DFT results

Crystal, Space group, Case, Theory, Remark, Defect formation energy [eV]
zinc silicon nitride, R3m, "neutral native Zn interstitial (Zn(i)), supercell size: 28 atoms, reference: pure elements", HSE06+D3(BJ), doubtful: it includes the strain energy of another functional's geometry, 5.20